Calculated properties

formula  space group  system  theory  remark  result
TiMnPt2  P4/mmm  on the lattice of ZrMnPt2  SCAN+rVV10  doubtful  N(E) within ~0.2 eV of E$_F$ 0.715 states/eV per atom; average v$_F$ 2.813 10⁵ m/s; spin polarization P close to the Fermi level -80.50 %; largest single-site spin moment (m$_{max}$) 3.739 μB
monoclinic C$_5$H$_{10}$N$_2$Se$_2$  C2/c  on the lattice of C5H10N2S2  r2SCAN+D3(BJ)  -  electron effective mass m* 3.37 m0
trigonal Ir$_2$Cu$_4$Al$_9$  P$\bar{3}$m1  -  r²SCAN  -  ΔE$_f$ -0.52 eV/atom
orthorhombic MnPt$_3$Co$_2$  Pmm2  -  v2-sregTM  -  N(E) within ~0.2 eV of E$_F$ 0.706 states/eV per atom; spin polarization P close to the Fermi level -23.84 %; largest single-site spin moment (m$_{max}$) 3.408 μB
HfCrNi6  Pmm2  on the lattice of TaCrNi6  PBEsol  -  magnetization M 0.00 μ_B/atom
orthorhombic NiGe$_2$  Cmce  -1% biaxial strain in the (010) plane  optB88-vdW  -  calculated energy gap 0.00 eV
orthorhombic NbMoTe$_4$  Amm2  +0.8% uniaxial strain along [100]  rev-vdW-DF2  -  cell volume per atom 26.0 A^3/atom
rhombohedral W$_2$Co$_3$Cu  R$\bar{3}$m  -  AM05  -  magnetization M 0.45 μ_B/atom